hybrid DFT (HSE06) run on interstitial H in a stack of monoclinic HfO2(010) between TiN(001) electrodes with 3.7 more O per nm², 2.7 Å inside the electrode from interface 1, 9.4×10¹³ per cm² (remark: one site in one model; only its sign was checked against measurements) finished: change in the barrier to electrons at the gate electrode (positive when the effective work function goes up) = 0.00 eV